Crystal & Case & Method & Remark & Result \\
\hline
amorphous In-Zn oxide (In:Zn = 5:1) & In atom (bonded to 4 O; 3.92 Å from the defect) at an O vacancy holding one H (charge +1; as H on metal; the missing O was bonded to 4 In; nearest metals In at 2.0 Å, In at 2.3 Å, In at 2.5 Å, In at 2.9 Å and Zn at 3.4 Å) & DFT (r2SCAN) & such values missed their lab check, which had only other elements; a learned potential made the glass & ¹¹⁵In NQCC (C_Q) 360 MHz; electric-field-gradient (EFG) asymmetry η 0.22 \\
non-crystalline In-Zn oxide of metal composition In:Zn = 1:5 & In atom (bonded to 5 O; 2.90 Å from the defect) at interstitial H (charge +1; as a hydroxyl; nearest metals Zn at 2.3 Å, Zn at 2.3 Å, Zn at 2.6 Å, Zn at 2.6 Å and Zn at 2.7 Å) & DFT (r2SCAN) & such values missed their lab check, which had only other elements; a learned potential made the glass & ¹¹⁵In NQCC (C_Q) 192 MHz; electric-field-gradient (EFG) asymmetry η 0.33 \\
amorphous In-Ga oxide (In:Ga = 2:1) & In atom (bonded to 6 O; to 5 O without the defect; 2.59 Å from the defect) at interstitial H (charge -1; as a hydroxyl; nearest metals Ga at 2.4 Å, In at 2.6 Å, Ga at 2.8 Å, In at 3.0 Å and In at 3.1 Å) & LAK on r2SCAN geometries & such values missed their lab check, which had only other elements; a learned potential made the glass; metals trap two of the electrons, and in HSE06 such forms are almost never as stable as charge +1; the sign means little, as η is near 1 & ¹¹⁵In NQCC (C_Q) 171 MHz \\
amorphous In-Ga-Zn-O (In:Ga:Zn = 4:1:1) & In atom (bonded to 6 O; 3.90 Å from the defect) at an O vacancy (charge 0; the missing O was bonded to 2 In and 1 Ga; nearest metals In at 1.3 Å, In at 1.9 Å, Ga at 2.6 Å, Zn at 3.1 Å and In at 3.9 Å) & HSE06 on r2SCAN geometries & such values missed their lab check, which had only other elements; a learned potential made the glass & ¹¹⁵In NQCC (C_Q) 210 MHz \\
non-crystalline In-Zn oxide of metal composition In:Zn = 2:1 & In atom (bonded to 6 O; 3.29 Å from the defect) at an O vacancy (charge +2; the missing O was bonded to 3 In and 1 Zn; nearest metals Zn at 2.0 Å, In at 2.4 Å, In at 2.5 Å, In at 2.6 Å and In at 3.3 Å) & DFT (r2SCAN) & such values missed their lab check, which had only other elements; a learned potential made the glass & ¹¹⁵In NQCC (C_Q) -95 MHz; electric-field-gradient (EFG) asymmetry η 0.63 \\
a-InGaZnO$_{4}$ & In atom (bonded to 6 O; 3.98 Å from the defect) at an O vacancy with one H 3.4 Å away (charge -1; as H on metal; the missing O was bonded to 3 In and 1 Ga; the metals nearest to the vacant site are Ga at 1.5 Å, Zn at 1.9 Å, Ga at 2.2 Å, Zn at 3.2 Å and Ga at 3.3 Å) & LAK on r2SCAN geometries & such values missed their lab check, which had only other elements; a learned potential made the glass; metals trap two of the electrons, and in HSE06 such forms are almost never as stable as charge +1; the sign means little, as η is near 1 & ¹¹⁵In NQCC (C_Q) 142 MHz \\
amorphous In-Ga-Zn-O (In:Ga:Zn = 3:2:1) & In atom (bonded to 6 O; 2.85 Å from the defect) at interstitial H (charge +1; as a hydroxyl; nearest metals Ga at 2.4 Å, In at 2.5 Å, In at 2.8 Å, In at 2.9 Å and In at 3.0 Å) & LAK on r2SCAN geometries & such values missed their lab check, which had only other elements; a learned potential made the glass & ¹¹⁵In NQCC (C_Q) 191 MHz \\
amorphous In-Ga-Zn-O (In:Ga:Zn = 2:1:3) & In atom (bonded to 5 O and 1 H; to 6 O without the defect; 2.25 Å from the defect) at an O vacancy holding one H (charge +1; as H on metal; the missing O was bonded to 2 In and 2 Zn; nearest metals Zn at 2.0 Å, In at 2.3 Å, In at 2.3 Å, Zn at 3.0 Å and Zn at 3.1 Å) & LAK on r2SCAN geometries & such values missed their lab check, which had only other elements; a learned potential made the glass & ¹¹⁵In NQCC (C_Q) 261 MHz \\
amorphous In-Ga-Zn-O (In:Ga:Zn = 1:1:2) & In atom (bonded to 6 O; 2.82 Å from the defect) at interstitial H (charge -1; as a hydroxyl; nearest metals Ga at 2.3 Å, Ga at 2.4 Å, In at 2.8 Å, In at 2.8 Å and Zn at 2.9 Å) & HSE06 on r2SCAN geometries & such values missed their lab check, which had only other elements; a learned potential made the glass; it may ionize in a larger cell; metals trap two of the electrons, and in HSE06 such forms are almost never as stable as charge +1; includes a lasting rearrangement of the glass & ¹¹⁵In NQCC (C_Q) -88 MHz \\
amorphous In-Ga-Zn-O (In:Ga:Zn = 2:1:1) & In atom (with a share of the trapped electrons; neighbours O at 2.15 and 2.55 Å; H at 2.34 Å; nearest metal Zn at 2.95 Å; 2.34 Å from the defect) at an O vacancy with one H 3.7 Å away (charge -1; as H on metal; the missing O was bonded to 1 In, 1 Ga and 1 Zn; the metals nearest to the vacant site are In at 2.2 Å, In at 2.6 Å, Ga at 3.3 Å, Zn at 3.6 Å and Ga at 3.8 Å) & DFT (r2SCAN) & such values missed their lab check, which had only other elements; a learned potential made the glass; it may ionize in a larger cell; metals trap two of the electrons, and in HSE06 such forms are almost never as stable as charge +1; includes a lasting rearrangement of the glass & ¹¹⁵In NQCC (C_Q) -376 MHz; electric-field-gradient (EFG) asymmetry η 0.08 \\
amorphous In-Ga oxide (In:Ga = 3:1) & In atom (bonded to 5 O at 2.04 to 2.21 Å), defect-free, quenched sample 8 & HSE06 on r2SCAN geometries & such values missed their lab check, which had only other elements; a learned potential made the glass; the sign means little, as η is near 1 & ¹¹⁵In NQCC (C_Q) -198 MHz \\
amorphous In-Ga-Zn-O (In:Ga:Zn = 3:1:1) & In atom (neighbours O at 2.10, 2.11, 2.14 and 2.20 Å; H at 1.83 Å; nearest metal In at 3.18 Å; 1.83 Å from the defect) at an O vacancy holding one H (charge +1; as H on metal; the missing O was bonded to 3 In and 1 Zn; nearest metals In at 2.1 Å, In at 2.2 Å, Zn at 2.2 Å, In at 2.4 Å and Ga at 2.9 Å) & DFT (r2SCAN) & such values missed their lab check, which had only other elements; a learned potential made the glass; the sign means little, as η is near 1 & ¹¹⁵In NQCC (C_Q) 192 MHz; electric-field-gradient (EFG) asymmetry η 0.95 \\
non-crystalline In-Ga oxide of metal composition In:Ga = 1:2 & In atom (bonded to 5 O; to 6 O without the defect; 2.50 Å from the defect) at an O vacancy (charge 0; the missing O was bonded to 2 In and 1 Ga; nearest metals Ga at 1.4 Å, In at 2.1 Å, In at 2.5 Å, Ga at 2.9 Å and Ga at 3.3 Å) & DFT (r2SCAN) & such values missed their lab check, which had only other elements; a learned potential made the glass & ¹¹⁵In NQCC (C_Q) 171 MHz; electric-field-gradient (EFG) asymmetry η 0.55 \\
amorphous In-Ga-Zn-O (In:Ga:Zn = 2:3:1) & In atom (bonded to 5 O; 3.87 Å from the defect) at interstitial H (charge -1; as H on metal; nearest metals Zn at 1.6 Å, Ga at 1.7 Å, Ga at 3.2 Å, Ga at 3.5 Å and Zn at 3.6 Å) & HSE06 on r2SCAN geometries & such values missed their lab check, which had only other elements; a learned potential made the glass; usually not the lowest form at this charge & ¹¹⁵In NQCC (C_Q) 141 MHz \\
amorphous In2O3 & In atom (neighbours O at 2.08, 2.19, 2.20, 2.24 and 2.29 Å; H at 1.90 Å; nearest metal In at 3.18 Å; 1.9 Å from the defect) at interstitial H (charge -1; as H on metal; nearest metals In at 1.9 Å, In at 2.0 Å, In at 2.9 Å, In at 3.3 Å and In at 3.4 Å) & HSE06 on r2SCAN geometries & such values missed their lab check, which had only other elements; a learned potential made the glass; the structure isn't a minimum in HSE06; usually not the lowest form at this charge & ¹¹⁵In NQCC (C_Q) -230 MHz; electric-field-gradient (EFG) asymmetry η 0.56 \\
amorphous In-Ga oxide (In:Ga = 1:5) & In atom (bonded to 5 O; 3.54 Å from the defect) at interstitial H (charge -1; as a hydroxyl; nearest metals Ga at 2.3 Å, Ga at 2.7 Å, Ga at 2.7 Å, Ga at 2.7 Å and In at 2.8 Å) & DFT (r2SCAN) & such values missed their lab check, which had only other elements; a learned potential made the glass; metals trap two of the electrons, and in HSE06 such forms are almost never as stable as charge +1; includes a lasting rearrangement of the glass & ¹¹⁵In NQCC (C_Q) -203 MHz; electric-field-gradient (EFG) asymmetry η 0.60 \\
non-crystalline In-Zn oxide of metal composition In:Zn = 1:2 & In atom (bonded to 6 O; 2.79 Å from the defect) at interstitial H (charge +1; as a hydroxyl; nearest metals Zn at 2.2 Å, Zn at 2.5 Å, In at 2.6 Å, In at 2.6 Å and In at 2.8 Å) & DFT (r2SCAN) & such values missed their lab check, which had only other elements; a learned potential made the glass; the sign means little, as η is near 1 & ¹¹⁵In NQCC (C_Q) 163 MHz; electric-field-gradient (EFG) asymmetry η 0.96 \\
amorphous In-Ga-Zn-O (In:Ga:Zn = 1:1:4) & In atom (bonded to 5 O; to 6 O without the defect; 3.41 Å from the defect) at interstitial H (charge -1; as a hydroxyl; nearest metals Zn at 2.4 Å, Ga at 2.6 Å, Zn at 2.6 Å, Ga at 2.7 Å and Zn at 2.8 Å) & DFT (r2SCAN) & such values missed their lab check, which had only other elements; a learned potential made the glass; the structure isn't a minimum in HSE06; it may ionize in a larger cell; metals trap two of the electrons, and in HSE06 such forms are almost never as stable as charge +1; includes a lasting rearrangement of the glass; the sign means little, as η is near 1 & ¹¹⁵In NQCC (C_Q) 256 MHz; electric-field-gradient (EFG) asymmetry η 0.91 \\
amorphous In-Ga-Zn-O (In:Ga:Zn = 10:1:1) & In atom (bonded to 6 O; 2.99 Å from the defect) at interstitial H (charge +1; as a hydroxyl; nearest metals In at 2.8 Å, In at 2.9 Å, In at 2.9 Å, In at 3.0 Å and In at 3.0 Å) & LAK on r2SCAN geometries & such values missed their lab check, which had only other elements; a learned potential made the glass; includes a lasting rearrangement of the glass & ¹¹⁵In NQCC (C_Q) -139 MHz \\
amorphous In-Zn oxide (In:Zn = 1:3) & In atom (bonded to 6 O; 2.88 Å from the defect) at interstitial H (charge +1; as a hydroxyl; nearest metals Zn at 2.3 Å, Zn at 2.4 Å, In at 2.6 Å, In at 2.8 Å and In at 2.9 Å) & HSE06 on r2SCAN geometries & such values missed their lab check, which had only other elements; a learned potential made the glass & ¹¹⁵In NQCC (C_Q) 261 MHz \\
amorphous In-Ga-Zn oxide (In:Ga:Zn = 1:3:2) & In atom (neighbours O at 2.03, 2.15, 2.24, 2.35 and 2.53 Å; H at 1.88 Å; nearest metal Zn at 3.10 Å; 1.86 Å from the defect) at an O vacancy holding one H (charge +1; as H on metal; the missing O was bonded to 2 In and 1 Ga; nearest metals In at 1.9 Å, In at 2.1 Å, Ga at 2.8 Å, Zn at 3.3 Å and Ga at 3.4 Å) & LAK on r2SCAN geometries & such values missed their lab check, which had only other elements; a learned potential made the glass & ¹¹⁵In NQCC (C_Q) -266 MHz; electric-field-gradient (EFG) asymmetry η 0.42 \\
amorphous In-Ga-Zn-O (In:Ga:Zn = 3:1:2) & In atom (bonded to 6 O; 3.75 Å from the defect) at an O vacancy holding two H (charge 0; as two H on metals; the missing O was bonded to 2 In, 1 Ga and 1 Zn; nearest metals In at 2.0 Å, In at 2.2 Å, Ga at 2.3 Å, Zn at 2.8 Å and Ga at 3.3 Å) & DFT (r2SCAN) & such values missed their lab check, which had only other elements; a learned potential made the glass; includes a lasting rearrangement of the glass & ¹¹⁵In NQCC (C_Q) 355 MHz; electric-field-gradient (EFG) asymmetry η 0.56 \\
amorphous In-Ga-Zn-O (In:Ga:Zn = 5:1:6) & In atom (bonded to 5 O; 3.73 Å from the defect) at an O vacancy holding two H (charge +2; as one H on metal and a hydroxyl; the missing O was bonded to 4 Zn; nearest metals Zn at 1.9 Å, Zn at 1.9 Å, Zn at 2.0 Å, Zn at 2.0 Å and Ga at 3.6 Å) & DFT (r2SCAN) & such values missed their lab check, which had only other elements; a learned potential made the glass & ¹¹⁵In NQCC (C_Q) -255 MHz; electric-field-gradient (EFG) asymmetry η 0.67 \\
amorphous In-Ga-Zn oxide (In:Ga:Zn = 5:1:3) & In atom (bonded to 5 O at 2.07 to 2.15 Å), defect-free, quenched sample 5 & HSE06 on r2SCAN geometries & such values missed their lab check, which had only other elements; a learned potential made the glass & ¹¹⁵In NQCC (C_Q) 211 MHz \\
non-crystalline In-Zn oxide of metal composition In:Zn = 1:1 & In atom (bonded to 6 O; 3.67 Å from the defect) at an O vacancy holding two H (charge 0; as two H on metals; the missing O was bonded to 3 In and 1 Zn; nearest metals Zn at 1.9 Å, In at 2.1 Å, In at 2.2 Å, In at 2.8 Å and In at 3.0 Å) & LAK on r2SCAN geometries & such values missed their lab check, which had only other elements; a learned potential made the glass & ¹¹⁵In NQCC (C_Q) -138 MHz \\
non-crystalline In-Ga oxide of metal composition In:Ga = 1:1 & In atom (bonded to 6 O; 2.99 Å from the defect) at interstitial H (charge -1; as H on metal; nearest metals Ga at 1.5 Å, Ga at 1.7 Å, Ga at 2.9 Å, In at 3.0 Å and In at 3.3 Å) & HSE06 on r2SCAN geometries & such values missed their lab check, which had only other elements; a learned potential made the glass; usually not the lowest form at this charge & ¹¹⁵In NQCC (C_Q) -239 MHz \\